Compound; Symmetry; Functional; Remark; Result
zinc tin nitride (ZnSnN2); No. 156; GGA-PBEsol; -; "c44 48.65 GPa; Poisson's ratio νH in the Hill approximation 0.313; longitudinal wave speed cL in a polycrystal 5.825 km s⁻¹; vt (polycrystal) 3.038 km s⁻¹; θD from the mean sound velocity 424.8 K"
Ti3MoSi4; Pm; PET-MAD-S 1.6 (machine-learned potential); without LO-TO splitting; highest-frequency Γ mode without LO–TO splitting 465 cm-1